First-principles data

Cs3BS2O (Pm) / PBEsol / highest Γ-point phonon frequency of the simulation cell: 1299 1/cm
ordered PbSe0.5S1.5 (#6) / HSE06 / highest Γ-point phonon frequency of the simulation cell: 505.9 1/cm
HgMg3STe3 (C2), on the lattice of HgMn3STe3 / PBEsol / highest Γ-point phonon frequency of the simulation cell: 376.1 1/cm
AuPd4 (#69) / EAM (force field) / highest Γ-point phonon frequency of the simulation cell: 201.1 1/cm
BaSr2SiO5 (Fmmm) / SevenNet-0+D3(BJ) (machine-learned potential) / highest Γ-point phonon frequency of the simulation cell: 904.1 1/cm
CsK2Rb2F5 (C2/m) / PBEsol / highest Γ-point phonon frequency of the simulation cell: 242.9 1/cm / mixing energy relative to CsRb4F5 and CsK4F5 in the C2/m structure: 2.509 meV per atom
ordered Zn0.5Hg0.5Se0.25Te0.75 (#25) / PBEsol / highest Γ-point phonon frequency of the simulation cell: 183.0 1/cm / G_Hill: 18.05 GPa / aggregate Young's modulus Y (VRH): 48.11 GPa / νH: 0.333 / polycrystalline longitudinal elastic wave velocity vl: 3.213 km/s / transverse elastic wave velocity in the polycrystal: 1.609 km/s
ordered Na0.5Li1.5BeTeS (#8) / HSE06 / highest Γ-point phonon frequency of the simulation cell: 594.0 1/cm
ReO3-type ScF3 / PBEsol / highest Γ-point phonon frequency of the simulation cell: 635.2 1/cm
Sc2YLaGe2O10 (#5) / MACE-MPA-0 (machine-learned potential) / highest Γ-point phonon frequency of the simulation cell: 748.2 1/cm
tetragonal InAgSe2 / r2SCAN / highest Γ-point phonon frequency of the simulation cell: 206.9 1/cm
CSi3 (#59) / PET-OMat-S (machine-learned potential) / highest Γ-point phonon frequency of the simulation cell: 778.0 1/cm